crystal & system & functional & remark & s-channel spin population in the atom's projector augmented-wave sphere [electrons] & p-orbital spin population in the atom's PAW sphere [electrons] & d-orbital spin population in the atom's PAW sphere [electrons] \\
\hline
low-density a-InGaZnO$_4$ (ρ = 5.53 g/cm³) & In atom (neighbours O at 2.12, 2.16, 2.24 and 2.42 Å; nearest metal Zn at 3.14 Å; 2.63 Å from the defect) with the most spin in its sphere at an O vacancy holding one H (charge 0; as H on metal; the missing O was bonded to 1 In, 1 Ga and 1 Zn; nearest metals Ga at 1.7 Å, Zn at 2.2 Å, In at 2.6 Å, Zn at 3.1 Å and Zn at 3.5 Å) & HSE06 on r2SCAN geometries & a learned potential made the glass; this form is never the stable one in HSE06 & 0.232 & 0.087 & -0.002 \\